compound	symmetry	system	theory	remark	result
Cd2CuP2O8	P-1	-	HSE06	-	theoretical band gap 3.97 eV
HgGa2Se2Te2	C2	Sb_Te, substitution level 1/10	r2SCAN	-	lattice parameter a 8.328 angstrom; b-axis lattice constant 11.33 angstrom; cell parameter along the c axis 5.984 angstrom; mean distance between the dopant and its 3 nearest neighbours 2.663 angstrom; relative change in volume per atom 0.189 %
Li2PdI6	-	Mg substituting for Li in a sheet, 1 in 8	AM05	doubtful: a missing or small moment may come from starting with too little spin, or none	theoretical maximum bandgap in the neighbourhood of the Fermi energy 0.718 eV
NbWAl6	C2/m	(010)-oriented surface, t_film = 3.9 Å	r2SCAN	-	WF 4.38 eV
Cd2HgSSeTe	C2	-	r2SCAN	-	theoretical band gap 0.41 eV
Ga2SnI6	R3	isolated sheet, 1-layer slab	HISS	-	valence band maximum below the vacuum level 6.73 eV
Y4CoPd	C2/c	-	PBEsol	-	ΔHf -0.34 eV/atom
TaRu2Fe	Fm-3m	-	WC	-	density of states N(E) averaged over approximately EF ± 0.4 eV 0.764 states/eV per atom; spin polarization ratio near the Fermi energy -24.43 %; max. atomic spin moment ms 3.200 μ_B
Sc4Zn	I4/mmm	(101)-oriented surface, t_film = 6.4 Å	HSE12	-	density of states N(E) averaged over approximately EF ± 0.2 eV 0.492 states/eV per atom
Ba2AuP	Fm-3m	(110)-oriented surface, t_film = 8.3 Å	r2SCAN+D3(BJ)-ATM+SOC	-	surface energy 0.67 J/m²
Y3PdZn3Si2	P-62m	-	HSE06	doubtful: it includes the strain energy of another functional's geometry	ΔHf -0.81 eV/atom
LiFePb2O6	R3	-	SevenNet-0 (machine-learned potential)	-	mean atomic volume 12.7 Å^3/atom
Pb3SnSSe3	Cm	(010)-oriented surface, t_film = 4.2 Å	PBEsol	-	electron affinity χ 3.31 eV
K2CuBr3	Pnma	neutral V_Br (site 1 of 3), calculated in a cell of 48 atoms	r2SCAN	-	average outward movement of the atoms coordinating the defect site -0.387 angstrom; displacement d_max of the most displaced host atom 0.387 angstrom
InAl3GaBP6	Cm	-	PBEsol	-	ΔHf -0.30 eV/atom
ThFe2Ge2	I4/mmm	-	PBEsol	-	density of states N(E) averaged over approximately EF ± 0.4 eV 0.792 states/eV per atom
RaSr3S4	Cmmm	In_Sr (site 1 of 2), substitution level 1/12	r2SCAN	-	lattice parameter a 8.745 angstrom; b-axis lattice constant 12.36 angstrom; cell parameter along the c axis 4.363 angstrom; mean distance between the dopant and its 6 nearest neighbours 2.949 angstrom; relative change in volume per atom -1.010 %
Ba3Fe2BiO9	P-3m1	neutral Ba vacancy (site 1 of 2), 30-atom cell	r2SCAN+rVV10	-	density of states N(E) averaged over approximately EF ± 0.4 eV 0.259 states/eV per atom; spin polarization ratio near the Fermi energy -21.99 %; net μ_spin per cell 13.23 μ_B; max. atomic spin moment ms 2.974 μ_B
ordered In0.875Ga0.125P0.75Sb0.25	Cm	neutral V_In (site 2 of 5), pure-element reservoirs, 32-atom supercell	HSE06	doubtful: it includes the strain energy of another functional's geometry	defect formation enthalpy ΔHf 3.27 eV
RuPtAl4	R-3m	(11-20)-oriented surface, t_film = 4.1 Å	r2SCAN	-	surface energy 1.51 J/m²
ordered W0.5Mo0.5Ge0.5Si1.5	P4/mmm	neutral Ge_Mo, calculated in a cell of 48 atoms	PBEsol	-	density of states N(E) averaged over approximately EF ± 0.4 eV 0.214 states/eV per atom
KAgO2	Pmmm	neutral O vacancy, 32-atom cell, from the pure elements	r2SCAN	-	defect formation enthalpy ΔHf 1.60 eV
La4Ni3O8	I4/mmm	-	optB88-vdW	-	density of states N(E) averaged over approximately EF ± 0.4 eV 0.292 states/eV per atom
RbCo3O6	-	slab cut parallel to the (010) plane, slab thickness of about 13 Å, surface indexed in the ordered cell	PBEsol	-	WF 5.45 eV